[HSE06] H interstitial near the Al2O3/Al0.25Ga0.75N(0001) interface, 5.0 Å into the Al0.25Ga0.75N from interface 2, the N face, (000-1), of Al0.25Ga0.75N against Al2O3, bonded to 1 N at charge +1, bonded to 1 Al + 2 Ga at charge -1 (remark: one site in one model; one charge is only metastable; this method missed its lab check; includes rebonding): vertical CTL from q = 0 to q = +1 with respect to the Al0.25Ga0.75N VBM = 0.10 eV, reorganisation energy released in charge state +1 after vertical charge transition from 0 = 3.80 eV, mass-weighted atomic displacement on charge capture or emission, ΔQ (+1/0) = 7.2 amu^½ Å
[HSE06] interstitial O near the interface of SiO2 on the polar faces of Al0.25Ga0.75N, 0.4 Å into the amorphous SiO2 from interface 2, the N face, (000-1), of Al0.25Ga0.75N against SiO2, bonded to 1 N + 1 Si at charge +1, bonded to 1 Al + 1 Ga + 1 Si at charge -2 (remark: one site in one model; a metastable level; not converged with the cell's size; this method missed its lab check; includes rebonding): vertical CTL from q = -1 to q = -2 with respect to the Al0.25Ga0.75N VBM = 4.47 eV, reorganisation energy released in charge state -2 after vertical charge transition from -1 = 1.88 eV, vertical CTL from q = -2 to q = -1 with respect to the Al0.25Ga0.75N VBM = 1.21 eV, reorganisation energy released in charge state -1 after vertical charge transition from -2 = 1.39 eV, mass-weighted atomic displacement on charge capture or emission, ΔQ (-1/-2) = 21.4 amu^½ Å